DFT results

formula & symmetry & case & theory & remark & result \\
\hline
lithium hexachlorohafnate (Li$_2$HfCl$_6$) & R$\bar{3}$ & uniaxially strained by -1% along [11$\bar{2}$0] & HSE06+D3 & without LO-TO splitting & highest phonon wavenumber at q = 0 (without LO–TO splitting) 335 1/cm \\
HfZrO & P3m1 & - & r2SCAN+rVV10 & - & average volume per atom 15.5 Å³/atom \\
Co$_3$NiSi$_8$ & Pm$\bar{3}$m & +4.5% biaxial strain in (110), no Poisson relaxation & hybrid DFT (HSE06) & - & electronic density of states near the Fermi level (within about 0.4 eV) 0.265 states/eV per atom; strain energy 60.19 meV atom⁻¹; average in-plane normal stress (+ tensile, − compressive) 15.56 GPa \\
Hf$_3$Rh & Fm$\bar{3}$m & - & HISS & - & electronic density of states near the Fermi level (within about 0.2 eV) 1.108 states/eV per atom; ⟨v$_F$⟩ 4.229 10⁵ m/s \\
Cd2Hg3STe4 & R3m & - & PET-MAD-S 1.6+D3(BJ) (machine-learned potential) & - & lowest zone-centre optic mode frequency (negative when imaginary) 11.05 1/cm \\
NbMoCuAl$_3$ & R3m & - & DFT (r2SCAN) & - & lowest zone-centre optic mode frequency (negative when imaginary) 136.1 1/cm \\
SrInSnH & P3m1 & - & MACE-MPA-0 (machine-learned potential) & - & G$_{VRH}$ 21.68 GPa; aggregate Young's modulus Y (VRH) 54.52 GPa; single-crystal elastic constant C11 79.04 GPa; single-crystal elastic constant C12 34.28 GPa; single-crystal elastic constant C13 21.64 GPa; single-crystal elastic constant C33 43.79 GPa \\
Y6SnGeC2 & Fm-3m & - & hybrid DFT (HSE06) & - & formation enthalpy -0.73 eV/atom \\
La$_2$PdCu & Amm2 & - & DFT (r2SCAN) & - & average volume per atom 25.5 Å³/atom \\
LaEuPo$_2$ & P4/mmm & - & DFT (r2SCAN) & - & average volume per atom 37.0 Å³/atom \\
CsRb$_3$Ni$_2$O$_4$ & Amm2 & - & hybrid DFT (HSE06) & - & highest spin moment of any atom 1.463 μB \\
La3Y2LuSb3As3 & Cm & - & mBEEF & doubtful: it includes the strain energy of another functional's geometry & formation enthalpy -1.48 eV/atom \\